compound, symmetry, case, method, remark, mean carrier speed at the Fermi energy [10⁵ m/s]
VTaNbIr, F-43m, same cell size and shape as TiTaNbIr, HSE06, doubtful, 2.962
HfTaSi2, P4/mmm, same cell size and shape as HfTaAl2, LDA, doubtful, 4.876